MoTe2 (Pmn21) | Boltzmann equation in r2SCAN+rVV10 | off-diagonal fraction κOD/κL at 300 K (BTE, r2SCAN): 0.74 % | mean relative phonon linewidth at 300 K (BTE, r2SCAN): 0.97 %